| Compound | System | Theory | Remark | Result |
|---|---|---|---|---|
| reaction H2* + Br* → HBr* + H* on Si-terminated C54-TiSi2(111) | - | harmonic transition-state theory on r²SCAN+rVV10//rev-vdW-DF2 | the same calculation in rev-vdW-DF2 missed its lab check on barriers; DFT didn't follow the whole path | log10 of the forward rate constant in s⁻¹ at 200 °C, per site at unit coverages 0.2; log10 of the forward rate constant in s⁻¹ at 300 °C, per site at unit coverages 1.8; log10 of the forward rate constant in s⁻¹ at 400 °C, per site at unit coverages 2.9; log10 of the reverse reaction rate per site in s⁻¹ at unit coverages and 300 °C 10.5 |
| the reaction Mo((CH3)3CN)* → Mo(CH3C(CH2)(CH3)N)* + H* on Mo(321) | - | harmonic transition-state theory on r²SCAN+rVV10//rev-vdW-DF2 | the same calculation in rev-vdW-DF2 missed its lab check on barriers | log10(kf/s⁻¹) at 200 °C 5.7; log10(kf/s⁻¹) at 300 °C 6.9; log10(kf/s⁻¹) at 400 °C 7.7; log10 of the reverse reaction rate per site in s⁻¹ at unit coverages and 300 °C 1.6 |
| SiH₂CH₃* dissociation into CH₃* and SiH₂* on W(110) | - | harmonic transition-state theory on optB88-vdW//rev-vdW-DF2 | the same calculation in rev-vdW-DF2 missed its lab check on barriers | log10(kf/s⁻¹) at 200 °C 1.8; log10(kf/s⁻¹) at 300 °C 3.7; log10(kf/s⁻¹) at 400 °C 5.0; log10 of the reverse reaction rate per site in s⁻¹ at unit coverages and 300 °C 3.7 |
| reaction RuCp2* → Ru(Cp)* + (Cp)* on Ru(0001) precovered with 3.8 NH per nm² | surface cell area 1.59 nm² | harmonic transition-state theory on RPBE//rev-vdW-DF2 | the saddle is mainly another motion than the bond's breaking; may be too fast, as any rise to the separated fragments isn't counted; the reactant is unbound in this method, so this means little | log10(kf/s⁻¹) at 200 °C -12.0; log10(kf/s⁻¹) at 300 °C -7.7; log10(kf/s⁻¹) at 400 °C -4.7 |